Computed values

formula	space group	case	theory	remark	IP [eV]
(11-20)-oriented Zn2Hg2SeTe3 surface	P3m1, No. 156	6.6 Å slab	HSE06	-	5.88
Sr2ZnO2I2	-	sheet	r²SCAN+D4	-	5.44
(11-20)-oriented ZnSnSbBi surface	R3m, No. 160	4.5 Å slab	HSE06	doubtful: this k-mesh is coarse for a metal	4.95
alpha-ZrNCl	-	two-dimensional crystal, 3-layer	r²SCAN+rVV10	-	6.75
(010)-oriented Zn4CdTe5 surface	Cm, No. 8	4.3 Å slab	r²SCAN+D4	-	5.58
(11-20)-oriented ZnCd3MgTe5 surface	R3m, No. 160	4.5 Å slab	r2SCAN	-	5.75
(10-10)-oriented Cs3Cl2Br surface	P-3m1, No. 164	12.8 Å slab	SCAN	-	5.35
(010)-oriented Sr2SbSnP surface	P21/m, No. 11	17.6 Å slab	PBEsol	-	3.90